Calculated properties

freestanding HfO<sub>2</sub> membrane with (011) faces and 8 cation layers, derived from the polar oIII polymorph (Pca2_1), in-plane lattice biaxially strained by -1.5%, c is the polar axis, negative face decorated with H⁺ and positive face with OH⁻, each at 1 per 36 Å² by one-shot HSE06 on r²SCAN+rVV10 orbitals and geometries (remark: not checked against measurements; the bare film is only metastable; sensitive to the arrangement of H) -> ionisation energy change ΔIE from the bare film (bulk band-edge reference, two-face average) 0.09 eV
a free-standing (100) film of 6 cation layers cut from antipolar orthorhombic (Pbca) Hf0.5Zr0.5O2, indexed on a 10.0 × 5.2 × 5.1 Å cell, Hf and Zr in alternate planes, with 1 HF taken up on each face per 27 Å² cell by HSE06 on r²SCAN+rVV10 geometries (remark: not checked against measurements; the bare film is only metastable; sensitive to the arrangement of H) -> ionisation energy change ΔIE from the bare film (bulk band-edge reference, two-face average) 0.46 eV
freestanding ZrO<sub>2</sub> membrane with (100) faces and 6 cation layers, derived from the polar oIII polymorph (Pca2_1), polar along c, each face carrying 2 NH<sub>3</sub> per 26 Å² surface cell by HSE06 on r²SCAN+rVV10 geometries (remark: not checked against measurements; the bare film is only metastable; sensitive to the arrangement of H) -> ionisation energy change ΔIE from the bare film (bulk band-edge reference, two-face average) -3.55 eV